We ran r²SCAN on In3AlSb2As2 (C2) and found that its shortest bond length from In to its first coordination sphere is 2.655 Å and its maximum first-shell bond length around indium is 2.831 Å.